r²SCAN predicts that the Ti_Sc defect (5-fold site) in Sc₃AlO₆ (C2/m, No. 12) (1 out of 12) has a substitution energy of 1.97 eV. PBEsol gives Cr substituting for Mo in cubic perovskite BaMoO3 (Pm-3m) (1 in 8) (remark: doubtful) a substitution energy of -0.06 eV. PBEsol predicts that the Cr_Ge defect in ilmenite-type ZnGeO₃ (R-3, No. 148) (1 out of 8) has a substitution energy of 0.04 eV. BLYP gives Al substituting for Ga in Y2IrGa3 (P63/mmc) (1 in 18) (remark: doubtful: it includes the strain energy of another functional's geometry) a substitution energy of -0.45 eV. HSE06 predicts that the Ag_Al defect in D0c Pt₃Al (1 out of 8) (remark: doubtful: it includes the strain energy of another functional's geometry) has a substitution energy of 3.93 eV. SevenNet-0+D3(BJ) (machine-learned potential) gives the Au_Zn defect in Ba₂ZnAs₂ (C2/c, No. 15) (1 out of 6) a substitution energy of 0.50 eV. r²SCAN+D3(BJ) predicts that the Cl_O defect in Ba₂MgB₂O₆ (R-3m, No. 166) (1 out of 24) has a substitution energy of 5.07 eV. LDA predicts that the Fe_Be defect in zincblende BeSe (1 out of 27) (remark: doubtful: it includes the strain energy of another functional's geometry) has a substitution energy of 2.58 eV. rVV10 predicts that the Nb_Ta defect in 2H-TaSe₂ (P6₃/mmc, No. 194) (1 out of 8) has a substitution energy of -0.23 eV. MS2 gives N substituting for O in Al2CO (I-42d) (1 in 8) (remark: doubtful: it includes the strain energy of another functional's geometry) a substitution energy of 4.05 eV. r²SCAN+SOC predicts that the Pb_Al defect (3-fold site) in Hf₂Al₂Si₂C₅ (R3m, No. 160) (1 out of 8) (remark: doubtful: it includes the strain energy of another functional's geometry) has a substitution energy of 5.66 eV. TM gives the Bi_Ag defect in Ag₃NO₃Se (R3c, No. 161) (1 out of 12) (remark: doubtful: it includes the strain energy of another functional's geometry) a substitution energy of 0.26 eV. LDA predicts that the Hg_In defect (site 3 of 4) in In₄Sn₃O₁₂ (P1, No. 1) (1 out of 8) (remark: doubtful: it includes the strain energy of another functional's geometry) has a substitution energy of 4.35 eV. r²SCAN gives the As_Te defect (site 1 of 2) in Pb₈Se₅Te₃ (C2/m, No. 12) (1 out of 9) a substitution energy of 1.45 eV. LDA gives the Al_Si defect in Mn5Si3-type Y₅Si₃ (1 out of 12) (remark: doubtful: it includes the strain energy of another functional's geometry) a substitution energy of 1.33 eV. HSE06 gives the C_N defect (site 1 of 2) in Ga₅AlN₂As₄ (Cm, No. 8) (1 out of 6) (remark: doubtful: it includes the strain energy of another functional's geometry) a substitution energy of 1.68 eV. r²SCAN gives B substituting for C in Si4CGe3 (Pmm2) (1 in 4) a substitution energy of -0.55 eV. SevenNet-l3i5 (machine-learned potential) predicts that Br substituting for Te in Sc7Te (Cmcm) (1 in 4) has a substitution energy of 0.62 eV. PBEsol predicts that the Cl_Te defect in Cu₂CdSiS₂Te₂ (C2, No. 5) (1 out of 8) (remark: doubtful) has a substitution energy of 0.31 eV. MACE-MPA-0 (machine-learned potential) predicts that the Li_Cu defect in CoCuAl (F-43m, No. 216) (1 out of 16) has a substitution energy of 0.68 eV. r²SCAN predicts that Pt substituting for Cu in L10 AuCu (P4/mmm) (1 in 16) has a substitution energy of 0.09 eV. r²SCAN gives the Au_Al defect in CaF2-type PtAl₂ (1 out of 16) (remark: doubtful) a substitution energy of 1.53 eV. LDA predicts that the Y_In defect in InGaO₃ II (1 out of 6) (remark: doubtful: it includes the strain energy of another functional's geometry) has a substitution energy of -4.91 eV. optB86b-vdW predicts that Sb substituting for Pt in PtTeCl2 (P21/m) (1 in 8) (remark: doubtful: it includes the strain energy of another functional's geometry) has a substitution energy of 0.67 eV.